Calculated properties

1. sapphire (aluminum(III) oxide), interstitial Ru, charge +2, atom: Ru with 6 O at 2.05 Å and 2 Al at 2.27 Å, part of the defect: PBEsol ΔSCF on r2SCAN geometries (remark: such values missed their lab check, which had only other elements) ΔEB(Ru 3d) relative to Ru_Al (q = -1) 2.55 eV